DFT results

When Ga_Si at the 30° Shockley partial in cubic Si in Fd-3m (Burgers vector 1/6⟨112⟩, line along ⟨110⟩, glide plane (111), core structure: glide set, with its core atoms paired along the line, one defect per 15.4 Å of line) is calculated with dielectric-dependent r²SCAN hybrid on r²SCAN geometries (remark: the same calculation in r2SCAN missed its lab check), the dislocation binding energy of the defect with charge -1, positive if attractive is 0.25 eV.